Relaxed structures from a DFT study of the reaction CH3CH(CH3)OH* → CH3C(CH3)OH* + H* on Ir(111) precovered with 7.8 CO per nm²

They can include metastable forms and reference structures, such as a clean host or a free molecule. Learned potentials proposed many of the starting structures, and made any amorphous part.

A slab (C8Ir96O8), relaxed in rev-vdW-DF2 with the first 64 atoms held:
112
Lattice="10.9144 0 0 -5.4572 9.4522 0 0 0 30" pbc="T T F"
Ir 1.364 0.788 6
Ir 4.093 0.788 6
Ir 6.822 0.788 6
Ir 9.55 0.788 6
Ir 0 3.151 6
Ir 2.729 3.151 6
Ir 5.457 3.151 6
Ir 8.186 3.151 6
Ir -1.364 5.514 6
Ir 1.364 5.514 6
Ir 4.093 5.514 6
Ir 6.822 5.514 6
Ir -2.729 7.877 6
Ir 0 7.877 6
Ir 2.729 7.877 6
Ir 5.457 7.877 6
Ir 0 0 8.228
Ir 2.729 0 8.228
Ir 5.457 0 8.228
Ir 8.186 0 8.228
Ir -1.364 2.363 8.228
Ir 1.364 2.363 8.228
Ir 4.093 2.363 8.228
Ir 6.822 2.363 8.228
Ir -2.729 4.726 8.228
Ir 0 4.726 8.228
Ir 2.729 4.726 8.228
Ir 5.457 4.726 8.228
Ir -4.093 7.089 8.228
Ir -1.364 7.089 8.228
Ir 1.364 7.089 8.228
Ir 4.093 7.089 8.228
Ir 0 1.575 10.456
Ir 2.729 1.575 10.456
Ir 5.457 1.575 10.456
Ir 8.186 1.575 10.456
Ir -1.364 3.938 10.456
Ir 1.364 3.938 10.456
Ir 4.093 3.938 10.456
Ir 6.822 3.938 10.456
Ir -2.729 6.301 10.456
Ir 0 6.301 10.456
Ir 2.729 6.301 10.456
Ir 5.457 6.301 10.456
Ir -4.093 8.665 10.456
Ir -1.364 8.665 10.456
Ir 1.364 8.665 10.456
Ir 4.093 8.665 10.456
Ir 1.364 0.788 12.684
Ir 4.093 0.788 12.684
Ir 6.822 0.788 12.684
Ir 9.55 0.788 12.684
Ir 0 3.151 12.684
Ir 2.729 3.151 12.684
Ir 5.457 3.151 12.684
Ir 8.186 3.151 12.684
Ir -1.364 5.514 12.684
Ir 1.364 5.514 12.684
Ir 4.093 5.514 12.684
Ir 6.822 5.514 12.684
Ir -2.729 7.877 12.684
Ir 0 7.877 12.684
Ir 2.729 7.877 12.684
Ir 5.457 7.877 12.684
Ir 2.747 0.005 14.88
Ir 8.173 0.01 14.924
Ir 10.902 0.008 14.889
Ir 6.82 2.338 14.907
Ir -1.345 2.35 14.92
Ir 1.364 2.36 14.899
Ir 4.09 2.355 14.884
Ir -2.703 4.71 14.882
Ir 0.027 4.722 14.919
Ir 2.715 4.737 14.909
Ir 5.451 4.713 14.866
Ir -4.082 7.092 14.869
Ir -1.335 7.102 14.907
Ir 4.072 7.094 14.889
Ir 1.361 7.082 14.959
Ir 0.008 9.447 14.961
Ir 2.735 1.565 17.026
Ir -1.382 3.951 17.047
Ir 4.134 3.952 17.032
Ir 6.826 3.979 17.043
Ir -2.757 6.281 17.039
Ir 5.506 6.29 17.036
Ir -4.1 8.615 17.034
Ir 4.129 8.643 17.043
Ir 1.389 8.667 17.248
Ir 0.035 1.517 17.282
Ir 5.43 1.626 17.288
Ir 8.208 1.612 17.277
Ir 1.396 3.904 17.253
Ir -0.028 6.266 17.281
Ir 2.811 6.296 17.295
Ir -1.422 8.664 17.288
C 0.202 1.143 19.088
C 5.219 1.933 19.102
C 8.267 1.922 19.099
C 1.624 3.727 19.083
C -0.229 6.083 19.109
C 3.185 6.296 19.107
C -1.77 8.698 19.106
C 1.406 8.7 19.098
O 0.307 0.878 20.209
O 5.071 2.131 20.231
O 8.308 2.141 20.233
O 1.789 3.608 20.22
O 3.438 6.303 20.235
O -1.998 8.734 20.238
O -0.353 5.959 20.252
O 1.397 8.725 20.253
